Simulation summary

When neutral Br_i in Br4 Mo1 O1 (I4) (calculated in a cell of 30 atoms) is calculated with r2SCAN+rVV10, the maximum host-atom displacement Δr_max is 0.762 angstrom.